Task: estimate the GGA-PBEsol result for Sn2Pb6Se5S3 (Pm, No. 6).
Answer: average nearest-neighbor distance around S (CN = 6) 2.953 Å